First-principles data

When Sb4GaNAs4 [I-4] (at the lattice parameters of In4GaNAs4) is calculated with HSE06, the calculated band gap is 0.00 eV.
When WCr2O8 [P-3m1] (on the lattice of WMo2O8) is calculated with r²SCAN, the calculated band gap is 0.00 eV.
We ran HSE06 on In7NP6 [I-4m2] and found that its calculated band gap is 0.91 eV.
When MgNi3S4 (magnesium nickel sulfide) [P-43m] (+1.5% shear deformation between [001] and [110]) is calculated with HSE06, the calculated band gap is 0.00 eV.